Calculated properties

crystal & system & functional & result \\
\hline
intermediate in the aqueous cleavage of the Si-C bond of Si(OH)3-CF3 (a cluster model of a low-k film, as made or after a plasma) by HF & 3 further explicit waters, etchant at 1 mol/L, associative path; at this point: adduct & B3LYP-D4/C-PCM & Si-C distance (bond to the leaving group) 1.999 Å; Si-F distance (new bond) 1.720 Å; angle between the new bond and the bond to the leaving group 179 degrees \\
B1 magnesium oxide & N-H pair (N$_{O}$–H$_{i}$), charge +1, Cs but nearly C3v symmetry, local vibrational mode: the 3rd highest of 3, a bend or wag of H across its bond to N & r2SCAN & isotope shift of the harmonic wavenumber (D in place of the defect's H) -253.6 cm-1; harmonic H/D wavenumber ratio (D in place of the defect's H) 1.350 \\